Simulation summary

Hf3Zr2TiN6 (space group Cm), +1% uniaxial strain along [100] by PBE => density of electronic states g(E) within roughly 0.4 eV on either side of the Fermi level 0.353 states/eV per atom, total energy per atom referenced to zero strain 1.439 meV/atom, tension-positive uniaxial stress 4.304 GPa
HfZrSe4 (space group Cmmm) by PBE => formation energy from the elements -1.2 eV/atom